TaNb (Fd-3m) was studied in HSEsol, where its electronic density of states near the Fermi level (within about 0.2 eV) equals 1.157 states/eV per atom and its average electron speed at the Fermi level equals 6.719 10⁵ m/s. Within SevenNet-l3i5 (machine-learned potential), hexagonal Al2Ni3Ca (P6/mmm) is found to have an elastic stiffness constant C44 of 60.82 GPa, a Voigt-Reuss-Hill Poisson ratio ν_VRH of 0.282, a longitudinal sound velocity vl (polycrystalline) of 6.283 km s⁻¹, a transverse wave speed cT in a polycrystalline solid of 3.463 km s⁻¹ and a θD from the mean sound velocity of 464.3 K. tetragonal FeCaO4 (I41/a) was studied in GGA-PBEsol, where its B0 equals 86 GPa. Within r²SCAN, rhombohedral Al3Lu4N7 (R3m) is found to have a lowest optical-branch frequency at the BZ center (negative for an imaginary mode) of 54.07 cm^-1. monoclinic Zr5HfMg3N3 (Cm) was studied in HISS, where its mean atomic volume equals 17.7 Å³/atom. RhCu2Zn4 (I4/mmm) was studied in GGA-PBEsol, where its lowest optical-branch frequency at the BZ center (negative for an imaginary mode) equals 67.73 cm^-1, its phonon-limited basal-plane resistivity at room temperature equals 23.95 μΩ·cm, its c-axis resistivity due to electron-phonon scattering at room temperature equals 10.58 μΩ·cm, its total EPC strength λ equals 0.235 and its electron mean free path λ (300 K) equals 11.56 nm. Within LDA, tetragonal CoCu2SiS4 (I-42m) (remark: not the ground state; doubtful: it includes the strain energy of another functional's geometry) is found to have a ΔEf of -0.46 eV atom⁻¹. Within HSE, monoclinic HfAg4Te3S (Cm) is found to have a computed E_gap of 2.01 eV.